a-In–Ga–Zn–O with cation ratio In:Ga:Zn = 2:1:2, O atom (bonded to 2 In and 1 Ga at 1.81 to 2.13 Å), sample 4, generated by quenching, no defect introduced by HSE06 on r2SCAN geometries (remark: such values missed their lab check; a learned potential made the glass) -> quadrupole coupling C_Q of ¹⁷O 5.59 MHz
non-crystalline InGaZnO$_{4}$ formed by cooling at 270 kelvin per picosecond, O atom (bonded to 1 In, 1 Ga and 2 Zn; 3.09 Å from the defect) at interstitial H (charge -1; as H on metal; nearest metals Ga at 1.6 Å, Zn at 2.3 Å, Zn at 2.5 Å, In at 3.1 Å and Ga at 3.1 Å) by HSE06 on r2SCAN geometries (remark: such values missed their lab check; a learned potential made the glass; usually not the lowest form at this charge) -> quadrupole coupling C_Q of ¹⁷O 2.96 MHz
a-In–Ga–Zn–O with cation ratio In:Ga:Zn = 2:2:1, O atom (bonded to 2 In and 1 Ga; to 3 In and 1 Ga without the defect; 3.64 Å from the defect) at interstitial H (charge -1; as a hydroxyl; nearest metals Ga at 2.5 Å, In at 2.7 Å, Ga at 3.2 Å, In at 3.2 Å and Ga at 3.5 Å) by LAK on r2SCAN geometries (remark: such values missed their lab check; a learned potential made the glass; it may ionize in a larger cell; metals trap two of the electrons, and in HSE06 such forms are almost never as stable as charge +1; includes a lasting rearrangement of the glass) -> quadrupole coupling C_Q of ¹⁷O 4.39 MHz
a-In–Ga–Zn–O with cation ratio In:Ga:Zn = 10:1:1, O atom (bonded to 4 In; to 3 In without the defect; 3.89 Å from the defect) at an O vacancy holding two H (charge 0; as two H on metals; the missing O was bonded to 3 In and 1 Zn; nearest metals In at 2.1 Å, In at 2.2 Å, Zn at 2.3 Å, In at 3.1 Å and In at 3.2 Å) by LAK on r2SCAN geometries (remark: such values missed their lab check; a learned potential made the glass) -> quadrupole coupling C_Q of ¹⁷O 3.41 MHz
a-In–Ga–Zn–O with cation ratio In:Ga:Zn = 3:2:1, O atom (bonded to 2 In, 1 Ga and 1 Zn; to 1 In, 1 Ga and 1 Zn without the defect; 2.70 Å from the defect) at interstitial H (charge -1; as H on metal; nearest metals In at 1.7 Å, In at 2.0 Å, Ga at 2.6 Å, Ga at 2.7 Å and Ga at 3.5 Å) by HSE06 on r2SCAN geometries (remark: such values missed their lab check; a learned potential made the glass; usually not the lowest form at this charge) -> quadrupole coupling C_Q of ¹⁷O -4.18 MHz
a-In–Ga–Zn–O with cation ratio In:Ga:Zn = 1:2:1, O atom (bonded to 3 Zn at 1.89 to 1.94 Å), sample 3, generated by quenching, no defect introduced by r2SCAN with semicore states (remark: such values missed their lab check; a learned potential made the glass) -> quadrupole coupling C_Q of ¹⁷O 3.32 MHz
amorphous In-Ga-Zn oxide (In:Ga:Zn = 1:3:6), O atom (bonded to 1 Ga and 2 Zn; 3.16 Å from the defect) at an O vacancy (charge 0; the missing O was bonded to 1 In, 2 Ga and 1 Zn; nearest metals Ga at 1.7 Å, Ga at 1.7 Å, Zn at 1.8 Å, In at 2.7 Å and Ga at 3.2 Å) by r2SCAN meta-GGA (remark: such values missed their lab check; a learned potential made the glass) -> quadrupole coupling C_Q of ¹⁷O 5.38 MHz, field-gradient asymmetry η 0.82
In-Zn-O in the amorphous phase (In:Zn at. ratio 5:1), O atom (bonded to 3 In and 1 Zn; 2.87 Å from the defect) at interstitial H (charge +1; as a hydroxyl; nearest metals Zn at 2.2 Å, In at 2.5 Å, In at 2.5 Å, Zn at 2.7 Å and In at 2.8 Å) by LAK on r2SCAN geometries (remark: such values missed their lab check; a learned potential made the glass) -> quadrupole coupling C_Q of ¹⁷O -1.57 MHz
In-Zn-O in the amorphous phase (In:Zn at. ratio 1:3), O atom (bonded to 1 In and 3 Zn at 1.93 to 2.15 Å), sample 1, generated by quenching, no defect introduced by LAK on r2SCAN geometries (remark: such values missed their lab check; a learned potential made the glass) -> quadrupole coupling C_Q of ¹⁷O 1.66 MHz
a-In–Ga–Zn–O with cation ratio In:Ga:Zn = 1:3:2, O atom (bonded to 1 Ga and 2 Zn; 1.86 Å from the defect) at an O vacancy holding two H (charge +2; as one H on metal and a hydroxyl; the missing O was bonded to 2 Ga and 1 Zn; nearest metals Ga at 1.7 Å, Zn at 1.9 Å, Ga at 2.5 Å, Ga at 3.1 Å and In at 3.5 Å) by LAK on r2SCAN geometries (remark: such values missed their lab check; a learned potential made the glass) -> quadrupole coupling C_Q of ¹⁷O 3.31 MHz
In-Ga-O in the amorphous phase (In:Ga at. ratio 1:2), O atom (bonded to 3 Ga; 2.12 Å from the defect) at an O vacancy (charge +2; the missing O was bonded to 1 In and 2 Ga; nearest metals In at 1.9 Å, Ga at 2.0 Å, Ga at 2.1 Å, In at 3.3 Å and In at 3.4 Å) by HSE06 on r2SCAN geometries (remark: such values missed their lab check; a learned potential made the glass; includes a lasting rearrangement of the glass; the sign means little, as η is near 1) -> quadrupole coupling C_Q of ¹⁷O 4.29 MHz
amorphous In-Ga-Zn oxide (In:Ga:Zn = 1:1:2), O atom (bonded to 1 In, 1 Ga and 1 Zn; 3.87 Å from the defect) at an O vacancy (charge 0; the missing O was bonded to 2 Ga and 1 Zn; nearest metals Ga at 1.6 Å, Ga at 1.6 Å, Zn at 2.4 Å, Zn at 3.2 Å and Zn at 3.6 Å) by HSE06 on r2SCAN geometries (remark: such values missed their lab check; a learned potential made the glass) -> quadrupole coupling C_Q of ¹⁷O 3.74 MHz
amorphous Ga$_{2}$O$_{3}$, O atom (bonded to 3 Ga; 2.43 Å from the defect) at an O vacancy holding one H (charge +1; as H on metal; the missing O was bonded to 4 Ga; nearest metals Ga at 1.8 Å, Ga at 2.1 Å, Ga at 2.2 Å, Ga at 2.3 Å and Ga at 3.4 Å) by LAK on r2SCAN geometries (remark: such values missed their lab check; a learned potential made the glass) -> quadrupole coupling C_Q of ¹⁷O 5.65 MHz
a-In–Ga–Zn–O with cation ratio In:Ga:Zn = 3:1:1, O atom (bonded to 2 In, 1 Ga and 1 Zn; 2.49 Å from the defect) at an O vacancy holding two H (charge 0; as two H on metals; the missing O was bonded to 3 In and 1 Ga; nearest metals Ga at 1.8 Å, In at 2.3 Å, In at 2.7 Å, In at 2.7 Å and In at 3.4 Å) by HSE06 on r2SCAN geometries (remark: such values missed their lab check; a learned potential made the glass; the sign means little, as η is near 1) -> quadrupole coupling C_Q of ¹⁷O 1.87 MHz
amorphous In-Zn oxide (In:Zn = 1:1), O atom (bonded to 2 In and 2 Zn at 2.01 to 2.23 Å), defect-free, quenched sample 2 by r2SCAN meta-GGA (remark: such values missed their lab check; a learned potential made the glass) -> quadrupole coupling C_Q of ¹⁷O -3.27 MHz, field-gradient asymmetry η 0.83
a-In–Ga–Zn–O with cation ratio In:Ga:Zn = 1:4:1, O atom (bonded to 2 In, 1 Ga and 1 Zn at 2.07 to 2.25 Å), sample 1, generated by quenching, no defect introduced by r2SCAN meta-GGA (remark: such values missed their lab check; a learned potential made the glass) -> quadrupole coupling C_Q of ¹⁷O -1.64 MHz, field-gradient asymmetry η 0.57